Computed values

crystal  system  functional  remark  harmonic O-H stretch wavenumber [cm-1]  O-H bond length [Å]  Bader charge of H [e]
interstitial H in amorphous In2O3 (in cells of 150 atoms)  charge +1, as a hydroxyl whose O is bonded to In at 2.20 Å, In at 2.30 Å, In at 2.45 Å, with the next O 1.94 Å from H  DFT-r2SCAN  a learned potential made the glass; this method's wavenumbers just missed their lab check  3518  0.976  0.57
hydrogen interstitial (H_i) in a-In-Ga-Mg-O with In:Ga:Mg = 1:1:1  q = -1, O–H group with O–Mg = 2.00 Å, O–In = 2.16, 2.36 Å, H···O = 1.89 Å to the next O  DFT-r2SCAN  a learned potential made the glass; this method's wavenumbers just missed their lab check  3378  0.984  0.61
hydrogen interstitial (H_i) in amorphous Sn-Zn oxide with Sn:Zn = 1:1  q = +1, O–H group with O–Zn = 2.06 Å, O–Sn = 2.24, 2.34 Å, H···O = 1.89 Å to the next O  DFT-r2SCAN  a learned potential made the glass; this method's wavenumbers just missed their lab check  3460  0.980  0.61
interstitial H in amorphous SnO2  charge +1, as a hydroxyl whose O is bonded to Sn at 2.07 Å, Sn at 2.14 Å, with the next O 1.62 Å from H  DFT-r2SCAN  a learned potential made the glass; this method's wavenumbers just missed their lab check  2970  1.003  0.64